Computed values

| crystal | system | functional | result |
|---|---|---|---|
| MoO<sub>2</sub>Cl<sub>2</sub> + GeH<sub>4</sub> → Mo(GeH<sub>3</sub>O)(OH)Cl<sub>2</sub> (addition, gas phase) | - | ωB97X-D3(BJ) | q(Mo) (Hirshfeld, reactant 1) 0.89 e; separation between the H and Ge atoms of the second reactant's reacting bond 1.53 Å; H–Ge Mayer bond order in the second reactant (reacting bond) 0.96 |
| the gas-phase reaction MoCp2 + Si(OH)(NH2)3 → MoH(OSi(NH2)3)Cp2 | second reactant: a molecular model of a silanol on nitride; surface modeled: silicon nitride | ωB97X-D3(BJ) | q(Mo) (Hirshfeld, reactant 1) 0.36 e; separation between the H and O atoms of the second reactant's reacting bond 0.96 Å; H–O Mayer bond order in the second reactant (reacting bond) 0.94 |